Computed values

With r2SCAN+rVV10, we obtain for chalcopyrite ZnGeSb2 a density of 5.65 g/cm3, an energy relative to the most stable decomposition products of 15 meV/atom and a cohesive energy (E_coh) of 2.86 eV/atom.

Calculations on rhombohedral K2AuGa intermetallic (space group R3m, No. 160) with r2SCAN+rVV10 yield a density of 3.72 g/cm3, an energy relative to the most stable decomposition products of 48 meV/atom, a cohesive energy (E_coh) of 2.37 eV/atom and a DOS(E_F) of 0.60 per eV per atom.

Experimentally, Zr3N4 (phase not stated) has a density of 5.9 g/cm³. With r²SCAN, we obtain for monoclinic zirconium(IV) nitride (space group C2/m, No. 12) (non-spin-polarized) a density of 5.75 g/cm3 and a cohesive energy (E_coh) of 6.97 eV/atom.

Calculations on cubic TmHg intermetallic (space group Pm-3m, No. 221) with r²SCAN yield a density of 12.74 g/cm3, an energy relative to the most stable decomposition products of -85 meV/atom and a DOS(E_F) of 0.57 per eV per atom.

Calculations on hexagonal aluminum monoselenide (space group P63/mmc, No. 194) with optB86b-vdW yield a density of 3.50 g/cm3 and an energy relative to the most stable decomposition products of 1 meV/atom.

Calculations on hexagonal Sr5Al6 intermetallic (space group P-6m2, No. 187) with r²SCAN yield a density of 3.13 g/cm3, an energy relative to the most stable decomposition products of 21 meV/atom, a cohesive energy (E_coh) of 3.03 eV/atom and a DOS(E_F) of 0.59 per eV per atom.

Calculations on tetragonal Sr8Pd23AuO32 (strontium palladium gold oxide) (space group I-4m2, No. 119) with r²SCAN yield a density of 7.98 g/cm3, an energy relative to the most stable decomposition products of 9 meV/atom, a cohesive energy (E_coh) of 4.46 eV/atom and a DOS(E_F) of 0.15 per eV per atom.

Calculations on cubic ScMg2Zn intermetallic (space group F-43m, No. 216) with r²SCAN yield a density of 3.37 g/cm3, an energy relative to the most stable decomposition products of 61 meV/atom, a cohesive energy (E_coh) of 2.37 eV/atom and a DOS(E_F) of 0.42 per eV per atom.

Calculations on Ti16Ge8Si24C (space group P1) (no spin) with r²SCAN yield a density of 4.86 g/cm3, a cohesive energy (E_coh) of 5.02 eV/atom and a DOS(E_F) of 0.311 per eV per atom.

Calculations on monoclinic SrPbO2 (strontium lead oxide) (space group P21/m, No. 11) with rev-vdW-DF2 yield a density of 6.92 g/cm3 and an energy relative to the most stable decomposition products of 24 meV/atom.

Calculations on tetragonal W2Al intermetallic (space group I4/mcm, No. 140) (non-spin-polarized) with r²SCAN yield a density of 14.34 g/cm3, a cohesive energy (E_coh) of 6.34 eV/atom and a DOS(E_F) of 0.453 per eV per atom.

Calculations on rhombohedral TiNb3C4 (titanium niobium carbide) (space group R-3m, No. 166) with r²SCAN yield a density of 7.08 g/cm3, an energy relative to the most stable decomposition products of 10 meV/atom, a cohesive energy (E_coh) of 7.54 eV/atom and a DOS(E_F) of 0.34 per eV per atom.

In experiments on ThSiO4 (I41/amd), the density is 6.63 g/cm³ (α, zircon type (thorite), grown from tungstate melt). With r²SCAN, we obtain for ThSiO4 (space group I41/amd) a density of 6.65 g/cm3, an energy relative to the most stable decomposition products of -19 meV/atom and a cohesive energy (E_coh) of 7.29 eV/atom.

With r²SCAN, we obtain for orthorhombic GeSi2O6 (space group Ibam, No. 72) a density of 2.86 g/cm3, an energy relative to the most stable decomposition products of 43 meV/atom and a cohesive energy (E_coh) of 5.94 eV/atom.

Experimentally, SiF4 (I-43m) has a density of 2.18 g/cm³. With r2SCAN+rVV10, we obtain for cubic silicon tetrafluoride (space group I-43m, No. 217) a density of 2.40 g/cm3, an energy relative to the most stable decomposition products of -3327 meV/atom and a cohesive energy (E_coh) of 5.07 eV/atom.

As measured, Zn2SnO4 (Fd-3m) has a density of 6.393 g/cm³ (spinel, X-ray density). Calculations on spinel zinc orthostannate with r²SCAN yield a density of 6.46 g/cm3, an energy relative to the most stable decomposition products of 116 meV/atom and a cohesive energy (E_coh) of 4.13 eV/atom.